## Pd2Al3 (P-3m1), N at a vacancy of Pd near Pd on Al's site, replacing one 1a Al atom
r²SCAN results
remark: probably only metastable against splitting into two defects
distance from the N defect atom to the nearest Pd site of the perfect lattice: 1.32 Å